With PET-OMAD-S (machine-learned potential), we obtain for monoclinic ordered YAgSe0.5S1.5 in Cm, no. 8 a S-wave velocity of the polycrystalline material of 2.055 km/s and a Debye temperature from elastic wave velocities of 240.6 K.
Calculations on triclinic OsSi4As4 in P1, no. 1 with GGA-PBEsol yield a S-wave velocity of the polycrystalline material of 3.559 km/s and a Debye temperature from elastic wave velocities of 442.5 K.
With PET-OMat-S (machine-learned potential), we obtain for Sr6Bi3I2Br in C2/m a S-wave velocity of the polycrystalline material of 1.441 km/s and a Debye temperature from elastic wave velocities of 138.3 K.
Calculations on rhombohedral ordered AlP0.125As0.375Sb0.5 in R3m, no. 160 with GGA-PBEsol yield a S-wave velocity of the polycrystalline material of 2.932 km/s and a Debye temperature from elastic wave velocities of 329.8 K.
With GGA-PBEsol, we obtain for MgCdSe2 in Cm a S-wave velocity of the polycrystalline material of 1.794 km/s and a Debye temperature from elastic wave velocities of 200.1 K.
With MACE-MPA-0 (machine-learned potential), we obtain for orthorhombic Ta2MoCu6Al3 in Cmmm, no. 65 a S-wave velocity of the polycrystalline material of 2.494 km/s and a Debye temperature from elastic wave velocities of 349.7 K.
With PET-OMAD-S (machine-learned potential), we obtain for monoclinic ordered Mg0.25Zn0.5Cd0.25S0.75Se0.25 in Cm, no. 8 a S-wave velocity of the polycrystalline material of 2.335 km/s and a Debye temperature from elastic wave velocities of 278.3 K.
Calculations on LiVSe3 in Cm with BEEF-vdW yield a S-wave velocity of the polycrystalline material of 1.324 km/s and a Debye temperature from elastic wave velocities of 145.3 K.
Calculations on Zr3TiCo4Si4 in I4mm with SevenNet-0 (machine-learned potential) yield a S-wave velocity of the polycrystalline material of 2.685 km/s and a Debye temperature from elastic wave velocities of 368.1 K.
With GGA-PBEsol, we obtain for orthorhombic Bi2OSe2 in Cmc2_1, no. 36 a S-wave velocity of the polycrystalline material of 1.618 km/s and a Debye temperature from elastic wave velocities of 186.6 K.
Calculations on LiSc2O3H in Immm with r²SCAN yield a S-wave velocity of the polycrystalline material of 5.275 km/s and a Debye temperature from elastic wave velocities of 846.8 K.
With GGA-PBEsol, we obtain for hexagonal La2YLuO6 in P-6m2, no. 187 a S-wave velocity of the polycrystalline material of 2.675 km/s and a Debye temperature from elastic wave velocities of 330.0 K.
With GGA-PBEsol, we obtain for orthorhombic TaTi2W3 in Amm2, no. 38 a S-wave velocity of the polycrystalline material of 2.203 km/s and a Debye temperature from elastic wave velocities of 292.9 K.
Calculations on VNi in P21/m with GGA-PBEsol yield a S-wave velocity of the polycrystalline material of 3.438 km/s and a Debye temperature from elastic wave velocities of 507.9 K.
Calculations on monoclinic ordered Cs0.25Rb0.25K0.5I in P2/m, no. 10 with GGA-PBEsol yield a S-wave velocity of the polycrystalline material of 1.236 km/s and a Debye temperature from elastic wave velocities of 113.4 K.
Calculations on InGa2Al3As4BiSb in Cm with MACE-MPA-0 (machine-learned potential) yield a S-wave velocity of the polycrystalline material of 2.214 km/s and a Debye temperature from elastic wave velocities of 245.1 K.
Calculations on monoclinic ordered Cd0.2Zn0.8Se0.8Te0.2 in Cm, no. 8 with GGA-PBEsol yield a S-wave velocity of the polycrystalline material of 2.100 km/s and a Debye temperature from elastic wave velocities of 241.0 K.
With GGA-PBEsol, we obtain for orthorhombic ordered Mg0.25Cd0.5Zn0.25Se in Amm2, no. 38 a S-wave velocity of the polycrystalline material of 1.870 km/s and a Debye temperature from elastic wave velocities of 211.1 K.
Calculations on triclinic Ba2Se2S in P-1, no. 2 with r²SCAN yield a S-wave velocity of the polycrystalline material of 1.811 km/s and a Debye temperature from elastic wave velocities of 188.1 K.
Calculations on cubic Pd2Al3Sn in Pn-3m, no. 224 with PET-OMAD-S (machine-learned potential) yield a S-wave velocity of the polycrystalline material of 2.510 km/s and a Debye temperature from elastic wave velocities of 318.4 K.
With GGA-PBEsol, we obtain for Cr2PtAu5 in I4/mmm a S-wave velocity of the polycrystalline material of 1.633 km/s and a Debye temperature from elastic wave velocities of 217.4 K.
Calculations on orthorhombic ordered CsSnBr2Cl0.5I0.5 in Amm2, no. 38 with GGA-PBEsol yield a S-wave velocity of the polycrystalline material of 1.299 km/s and a Debye temperature from elastic wave velocities of 128.8 K.
Calculations on triclinic Ta2VRu3Co3Pt3 in P-1, no. 2 with PET-OMat-S (machine-learned potential) yield a S-wave velocity of the polycrystalline material of 3.166 km/s and a Debye temperature from elastic wave velocities of 434.9 K.
Calculations on tetragonal TaMnIr2 in I-4m2, no. 119 with HSE (remark: not the ground state) yield a S-wave velocity of the polycrystalline material of 2.143 km/s and a Debye temperature from elastic wave velocities of 290.8 K.